crystal, space group, method, remark, result
orthorhombic CaAg(001)/cubic CaF2(111) interface, -, r2SCAN+rVV10, -, minimum distance across the interface d_min 2.27 Å; potential step due to the interface dipole 1.05 eV
Ti5O, #15, r2SCAN, -, net spin moment 0.00 Bohr magnetons per atom
orthorhombic Sr2Nb2O7(010)/cubic Mg2Ge(110) junction, -, r2SCAN+rVV10 with HSE06 band edges, -, valence band offset Ev(Sr2Nb2O7) − Ev(Mg2Ge) -3.79 eV; conduction band offset Ec(Sr2Nb2O7) − Ec(Mg2Ge) -0.154 eV
cubic BN(110)/tetragonal CdSnAs2(110) interface, -, r2SCAN+rVV10, -, work of separation (WoS) 0.348 J/m²; minimum distance across the interface d_min 2.29 Å; potential step due to the interface dipole 0.566 eV
Cmc21 SrBi2Ta2O9(100) on Fd-3m MgIn2S4(100), -, r2SCAN+rVV10 with HSE06 band edges, -, valence band offset Ev(SrBi2Ta2O9) − Ev(MgIn2S4) -1.48 eV; conduction band offset Ec(SrBi2Ta2O9) − Ec(MgIn2S4) -0.470 eV
α-W(110)/chalcopyrite AgGaTe2(110) interface, -, r2SCAN+rVV10, this method failed a lab check: work of separation, work of separation (WoS) 2.03 J/m²
orthorhombic PtSi(011)/orthorhombic AlInN2(110) [wurtzite (10-10)] interface, -, r2SCAN+rVV10, -, minimum distance across the interface d_min 1.77 Å; potential step due to the interface dipole 1.35 eV
BL CrAsS4, -, r2SCAN+rVV10, this method failed a lab check: work of separation, reversible work of separation per unit interface area 0.265 J/m²
P42/mnm IrO2(110) on I4/mmm SnF4(001), -, r2SCAN+rVV10, -, minimum distance across the interface d_min 2.17 Å; potential step due to the interface dipole -1.12 eV
CrB-type NiB(110)/orthorhombic AlInN2(100) [wurtzite (11-20)] interface, -, r2SCAN+rVV10, -, minimum distance across the interface d_min 1.47 Å; potential step due to the interface dipole 0.393 eV
monoclinic HfSe3(001)/tetragonal ZnSiAs2(100) junction, -, r2SCAN+rVV10 with HSE06 band edges, -, valence band offset Ev(HfSe3) − Ev(ZnSiAs2) -0.448 eV; conduction band offset Ec(HfSe3) − Ec(ZnSiAs2) -1.32 eV
rhombohedral RbTmO2(10-14)/orthorhombic LaScO3(111) junction, -, r2SCAN+rVV10 with HSE06 band edges, 4f levels left out, valence band offset Ev(RbTmO2) − Ev(LaScO3) 0.126 eV; conduction band offset Ec(RbTmO2) − Ec(LaScO3) -0.596 eV
Mo(110) coating on TiO2-terminated SrTiO3(001), -, r2SCAN+rVV10 with HSE06 band edges, -, n-type Schottky barrier 0.176 eV
perovskite HfCaO3, -, HSE06, -, theoretical lowest direct bandgap 6.15 eV; theoretical band gap with SOC 6.09 eV
orthorhombic Na2PtO2(011)/hexagonal ZnO(10-10) interface, -, r2SCAN+rVV10, -, work of separation (WoS) 1.57 J/m²; minimum distance across the interface d_min 2.12 Å; potential step due to the interface dipole -3.11 eV
VPa2S6, #14, r2SCAN+rVV10, -, volumetric mass density 6.49 g cm⁻³; energy above the convex hull of competing phases -29 meV per atom; crystal binding energy relative to isolated atoms 5.85 eV per atom
R-3m NaHF2(01-12) on Pm-3m BaSnO3(110), -, r2SCAN+rVV10, -, work of separation (WoS) 0.947 J/m²; minimum distance across the interface d_min 2.16 Å; potential step due to the interface dipole -1.21 eV
cubic FeNi3(110)/α-B6O(01-12) interface, -, r2SCAN+rVV10, this method failed a lab check: work of separation, work of separation (WoS) 3.37 J/m²
tetragonal AlInAs2(100) [zincblende (110)] with a hexagonal TaSi2(0001) overlayer, -, r2SCAN+rVV10 with HSE06 band edges, this method failed a lab check: a barrier's change between two metals on one substrate, n-type Schottky barrier 0.614 eV; p-type Schottky barrier 0.784 eV
I41/amd HfSiO4(101) on F-43m BP(110), -, r2SCAN+rVV10 with HSE06 band edges, -, valence band offset Ev(HfSiO4) − Ev(BP) -3.52 eV; conduction band offset Ec(HfSiO4) − Ec(BP) 1.82 eV
P4/mmm MnPt(110) on P63mc CdS(10-10), -, r2SCAN+rVV10 with HSE06 band edges, this method failed a lab check: a barrier's change between two metals on one substrate, n-type Schottky barrier 0.477 eV; p-type Schottky barrier 1.71 eV
cubic TmAu(111)/rhombohedral Sb(0001) interface, -, r2SCAN+rVV10, -, work of separation (WoS) 1.94 J/m²; minimum distance across the interface d_min 2.95 Å; contact potential difference -1.53 eV
"rhombohedral TiNb3O6(11-20)/tetragonal CuInS2(101) interface, fit 2", -, r2SCAN+rVV10, -, work of separation (WoS) 0.683 J/m²; minimum distance across the interface d_min 2.22 Å; potential step due to the interface dipole -0.516 eV
"P-1 CaGe2O5(100) on R-3m YOF(01-12), fit 2", -, r2SCAN+rVV10, -, work of separation (WoS) 0.952 J/m²; minimum distance across the interface d_min 2.22 Å; potential step due to the interface dipole 0.359 eV
perovskite LaRhO3(100)/cubic AgCl(110) interface, -, r2SCAN+rVV10, -, work of separation (WoS) 1.49 J/m²; minimum distance across the interface d_min 2.08 Å; potential step due to the interface dipole 0.197 eV
monoclinic CuAl(001)/tetragonal PbTiO3(100) interface, -, r2SCAN+rVV10, -, minimum distance across the interface d_min 1.86 Å; potential step due to the interface dipole 0.470 eV
R-3m RbErO2(0001) on Fd-3m ZnRh2O4(111), -, r2SCAN+rVV10 with HSE06 band edges, 4f levels left out, valence band offset Ev(RbErO2) − Ev(ZnRh2O4) 0.0335 eV; conduction band offset Ec(RbErO2) − Ec(ZnRh2O4) 2.19 eV
GaN covered by Al0.5Zn0.5O0.91N0.23, -, r2SCAN with hybrid band edges, a learned potential made the glass; this method failed a lab check: barrier for electrons, conduction band offset Ec(Al0.5Zn0.5O0.91N0.23) − Ec(GaN) 0.637 eV
cubic BN(100)/tetragonal Zn3P2(001) junction, -, r2SCAN+rVV10 with HSE06 band edges, -, valence band offset Ev(BN) − Ev(Zn3P2) -2.71 eV; conduction band offset Ec(BN) − Ec(Zn3P2) 1.91 eV
AlTi4C3, #194, r2SCAN, -, net spin moment 0.00 Bohr magnetons per atom
tetragonal PrSF(001)/orthorhombic OsP2(101) junction, -, r2SCAN+rVV10 with HSE06 band edges, 4f levels left out, valence band offset Ev(PrSF) − Ev(OsP2) -1.69 eV; conduction band offset Ec(PrSF) − Ec(OsP2) -0.992 eV
rhombohedral Sb(0001)/rhombohedral Bi(0001) interface, -, r2SCAN+rVV10, -, work of separation (WoS) 0.662 J/m²; minimum distance across the interface d_min 3.41 Å; contact potential difference 0.542 eV